Calculated properties

crystal	system	functional	remark	result
CH3CNHCH2 adsorbed on Ru(10-15)	-	rev-vdW-DF2	-	net atoms-in-molecules (AIM) charge of the adsorbate -0.36 e; Δφ on adsorption at 1.35 nm² per adsorbate -0.62 eV; maximum harmonic vibrational wavenumber of the adsorbate 3316 1/cm
cyclo[CCHCHCHCHCH]* on Rh(111)	-	rev-vdW-DF2	-	net atoms-in-molecules (AIM) charge of the adsorbate -0.24 e; Δφ on adsorption at 1.01 nm² per adsorbate -0.92 eV; maximum harmonic vibrational wavenumber of the adsorbate 3054 1/cm
MoO2(C2H5)I/Mo(110)	-	rev-vdW-DF2	-	net atoms-in-molecules (AIM) charge of the adsorbate -2.18 e; Δφ on adsorption at 1.12 nm² per adsorbate -0.89 eV; maximum harmonic vibrational wavenumber of the adsorbate 3043 1/cm
AlMe3 adsorbed on α-quartz SiO2(10-10) with 7.6 vicinal silanols per nm²	coverage 0.76 per nm², intact	r2SCAN+rVV10	-	net QTAIM charge of the adsorbate 0.06 e; vacuum energy level shift on adsorption 0.22 eV
Co(CH2CHCH)(CO)3 adsorbed on Si-terminated CoSi2(111)	-	rev-vdW-DF2	-	net atoms-in-molecules (AIM) charge of the adsorbate -1.85 e; Δφ on adsorption at 1.49 nm² per adsorbate -0.23 eV; maximum harmonic vibrational wavenumber of the adsorbate 2993 1/cm
cyclo-C(CH2CH3)(SiCl2)CHCHCHCH adsorption structure on NiSi(111) with Ni/Si surface termination	-	rev-vdW-DF2	-	net atoms-in-molecules (AIM) charge of the adsorbate -1.30 e; Δφ on adsorption at 1.54 nm² per adsorbate -0.39 eV; maximum harmonic vibrational wavenumber of the adsorbate 3098 1/cm
CCHCHCCHC/Ir(111)	-	rev-vdW-DF2	-	net atoms-in-molecules (AIM) charge of the adsorbate -0.71 e; Δφ on adsorption at 1.03 nm² per adsorbate -0.93 eV; maximum harmonic vibrational wavenumber of the adsorbate 3097 1/cm
EtCpH adsorbed on hydroxylated α-Al2O3(0001), with 15.3 bridging OH per nm²	coverage 0.73 per nm², intact	r2SCAN+rVV10	-	net QTAIM charge of the adsorbate 0.03 e; vacuum energy level shift on adsorption 0.00 eV
BuSH adsorbed on bare C54-TiSi2(001)	coverage 0.64 per nm², intact	r2SCAN+rVV10	the thin slab distorts; the surface is metastable, as it has a lower form	net QTAIM charge of the adsorbate -0.08 e; work function change upon adsorption -0.63 eV
AlMe3 adsorbed on hydroxylated monoclinic HfO2(001), with 7.6 bridging OH per nm²	coverage 0.95 per nm², intact	r2SCAN+rVV10	-	net QTAIM charge of the adsorbate 0.10 e; vacuum energy level shift on adsorption 0.16 eV
Cl adatom on clean GaSb(110)	coverage 0.63 per nm²	r2SCAN+rVV10	a self-trapped state could be lower; the gap nearly closes, so it's sensitive to the cell and method	net QTAIM charge of the adsorbate -0.64 e; vacuum energy level shift on adsorption 0.42 eV; unsigned net spin moment of the adsorbate by Hirshfeld population analysis 0.01 Bohr magnetons
MoH bound to the (001) face of β-Mo2N terminated by both molybdenum and nitrogen	-	rev-vdW-DF2	-	net atoms-in-molecules (AIM) charge of the adsorbate -0.24 e; Δφ on adsorption at 1.08 nm² per adsorbate -0.18 eV; maximum harmonic vibrational wavenumber of the adsorbate 1467 1/cm
CH2C(C)CH2(ads) on Al3Ta(110) with Al termination	-	rev-vdW-DF2	-	net atoms-in-molecules (AIM) charge of the adsorbate -2.75 e; Δφ on adsorption at 1.4 nm² per adsorbate 0.14 eV; maximum harmonic vibrational wavenumber of the adsorbate 3030 1/cm
hexafluorobutadiene adsorbed on bare Ni(111)	coverage 1.20 per nm², intact	r2SCAN+rVV10	-	net QTAIM charge of the adsorbate -1.02 e; work function change upon adsorption 0.90 eV; unsigned net spin moment of the adsorbate by Hirshfeld population analysis 0.10 Bohr magnetons
Al(CH3CH(CH2)CH3)(acac) adsorbed on Al/Ni-terminated NiAl(110)	acac: acetylacetonate	rev-vdW-DF2	-	net atoms-in-molecules (AIM) charge of the adsorbate 0.46 e; Δφ on adsorption at 1.64 nm² per adsorbate -0.69 eV; maximum harmonic vibrational wavenumber of the adsorbate 3116 1/cm
Co(CO)3(NO) on Co/Si-terminated CoSi(100) with 20.5 preadsorbed Co atoms/nm²	1.17 nm² cell	rev-vdW-DF2	an adsorbed state may be short-lived; it may split as it lands	net atoms-in-molecules (AIM) charge of the adsorbate -1.77 e; adsorption-induced work function change 0.57 eV; maximum harmonic vibrational wavenumber of the adsorbate 2032 1/cm
Ta(HI)N adsorbed on N-terminated ε-TaN(10-11)	-	rev-vdW-DF2	-	net atoms-in-molecules (AIM) charge of the adsorbate -0.53 e; Δφ on adsorption at 1.12 nm² per adsorbate -0.56 eV; maximum harmonic vibrational wavenumber of the adsorbate 1912 1/cm
butanal adsorbed on Si0.5Ge0.5(100)-(2×1), with one H on each dimer atom	coverage 0.82 per nm², intact	r2SCAN+rVV10	one random arrangement of the alloy; at best metastable, as a reacted form is lower in r2SCAN+rVV10	net QTAIM charge of the adsorbate -0.05 e; vacuum energy level shift on adsorption -0.60 eV
CH2NH2 surface species on tetragonal MoSi2(110) with Mo and Si in the outermost layer	-	rev-vdW-DF2	-	net atoms-in-molecules (AIM) charge of the adsorbate -0.56 e; Δφ on adsorption at 1.25 nm² per adsorbate -0.58 eV; maximum harmonic vibrational wavenumber of the adsorbate 3431 1/cm
atomic H adsorbed on fluorinated anatase TiO2(101), with 5.2 terminal F and 5.2 bridging F per nm²	coverage 0.86 per nm²	r2SCAN+rVV10	a self-trapped state could be lower; the gap nearly closes, so it's sensitive to the cell and method	net QTAIM charge of the adsorbate 0.64 e; vacuum energy level shift on adsorption -0.31 eV; unsigned net spin moment of the adsorbate by Hirshfeld population analysis 0.00 Bohr magnetons
(benzene)(1,3-cyclohexadiene)ruthenium adsorbed on Si(100)-(2×1), with one H on each dimer atom	coverage 0.85 per nm², intact	r2SCAN+rVV10	-	net QTAIM charge of the adsorbate 0.00 e; vacuum energy level shift on adsorption -0.21 eV
BH3 adsorbate on TiN(111) capped with a saturated NH layer in place of the next N layer	coverage 1.08 per nm², intact	r2SCAN+rVV10	an idealized termination; a bond of the surface opens	net QTAIM charge of the adsorbate 0.01 e; work function change upon adsorption 1.30 eV